[r2SCAN] LaCuAuGe2 in I-4m2: formation energy = -0.62 eV/atom
[r2SCAN] HfTiMoRh in F-43m: interband ε2 (0.5 eV) = 66, interband ε2 (0.75 eV) = 37, interband ε2 (1 eV) = 28, interband ε2 (1.25 eV) = 31, interband ε2 (1.5 eV) = 36, interband ε2 (2 eV) = 24